crystal  space group  case  theory  result
SeTe  C2/m  under biaxial strain of -2% in the (001) plane  HSE06+D3(BJ)  density of states within about 0.2 eV of the Fermi level 0.200 states/eV per atom; mean Fermi velocity 9.443 10⁵ m/s
Au2InSn  P4/mmm  -  DFT-HSE06  density of states within about 0.2 eV of the Fermi level 0.285 states/eV per atom; elastic constant C11 84.58 GPa; elastic constant C12 77.20 GPa; elastic constant C13 64.14 GPa; elastic constant C33 120.8 GPa; elastic constant C44 -1.35 GPa
AlZr4In5  P4/mmm  -  DFT (LDA)  density of states within about 0.2 eV of the Fermi level 0.611 states/eV per atom
MgZrPd2  Fm-3m  -  DFT (LDA)  density of states within about 0.2 eV of the Fermi level 0.637 states/eV per atom; mean Fermi velocity 5.117 10⁵ m/s; shear modulus (Hill average) 40.03 GPa; Young's modulus (Hill average) 110.1 GPa; elastic constant C11 180.5 GPa; elastic constant C12 130.0 GPa
ZrNi2Sn  P6_3/mmc  -  vdW-DF-cx  density of states within about 0.2 eV of the Fermi level 0.692 states/eV per atom
WRu3IrSi5  P4mm  -  DFT-PBEsol  density of states within about 0.2 eV of the Fermi level 0.447 states/eV per atom
Ti3SiGe  Cmcm  -  optB88-vdW  density of states within about 0.2 eV of the Fermi level 0.891 states/eV per atom
Pt8Li  I4/mmm  on the lattice of Pt8Cu  DFT-PBEsol  density of states within about 0.2 eV of the Fermi level 1.014 states/eV per atom; shear modulus (Hill average) 98.17 GPa; Young's modulus (Hill average) 259.9 GPa; elastic constant C11 393.4 GPa; elastic constant C12 147.5 GPa; elastic constant C13 199.0 GPa